First-principles data

Formula; Space group; Method; Formation enthalpy [eV per atom]
orthorhombic Ag4CdSn; Amm2, No. 38; DFT-PBEsol; 0.0
cubic Ba2CdNbO6; Fm-3m, No. 225; DFT-r2SCAN; -2.6
rhombohedral Sr2LaO3; R-3m, No. 166; r2SCAN+rVV10; -3.0
orthorhombic Fe3Sb; Pmmn, No. 59; DFT-r2SCAN; 0.1
LiBaBiTe; P4/nmm; r2SCAN+rVV10; -1.3
rhombohedral AgTe3; R-3m, No. 166; DFT-r2SCAN; 0.1
orthorhombic Li3MgHf12N16; Amm2, No. 38; DFT-r2SCAN; -1.8
orthorhombic LiAl2Ti2NbO10; Amm2, No. 38; DFT-r2SCAN; -3.1